Calculated properties

With r²SCAN, we obtain for Cs3W2Si2N8 (I-42d) a bulk modulus of 132 GPa.
Calculations on triclinic K4Bi3SbO12 (P-1, No. 2) with r²SCAN yield a bulk modulus of 65 GPa.
With r2SCAN+rVV10, we obtain for La2ZrTe4Se (Pnma) a bulk modulus of 61 GPa.
With r²SCAN, we obtain for HfMn6Sn6 (P6/mmm) a bulk modulus of 66 GPa.